First-principles data

Crystal  Space group  Method  Remark  Energy difference ΔE with respect to the F-43m ordered configuration [meV per atom]
ScAuGe  P4_222  SCAN  doubtful: it includes the strain energy of another functional's geometry  468.5
ZrNF (zirconium nitride fluoride)  P-43m  SevenNet-0 (machine-learned potential)  -  -138.8
MnPtSb  P4/nmm  DFT (LDA)  doubtful: it includes the strain energy of another functional's geometry  242.2
BaSrRuTiO6  P4_2/mmc  DFT (r2SCAN)  doubtful: it includes the strain energy of another functional's geometry  6.865
LiZnN  P4/nmm  PET-MAD-S 1.6 (machine-learned potential)  -  82.03
CuGaSi  P42/mmc  PET-OMat-S (machine-learned potential)  -  2.379
LiAuSb  P4_2/mmc  PET-OMat-S (machine-learned potential)  -  42.53